Task: estimate the SevenNet-0 (machine-learned potential) result for tetragonal CaMgO2 (P4/mmm, #123).
Answer: volume per atom 12.1 A^3/atom

Q: What does MACE-MPA-0 (machine-learned potential) give for hexagonal VFeB (P-62m, #189)?
A: The volume per atom is 9.2 A^3/atom.